Calculated properties

Compound	Case	Functional	Remark	Length of the breaking N-H bond in the transition state [Å]	O-H bond length in the transition state (forming bond) [Å]	TS imaginary mode frequency with a frozen slab (absolute value) [cm-1]	net Bader charge of the adsorbate at the transition state [e]	ZPE(TS) − ZPE(reactant state) [eV]
H transfer from adsorbed N2H4 to adsorbed acac, giving Hacac* + NH2NH*, on Ir(100)	Hacac: acetylacetone (enol), acac: acetylacetonate	rev-vdW-DF2	the barrier may be too low, as DFT didn't follow the whole path	1.39	1.15	586	-0.35	-0.12